Computed values

Crystal & Space group & Method & net magnetization [μ_B/atom] \\
\hline
MgZnO$_2$ & #33 & HSE06 & 0.00 \\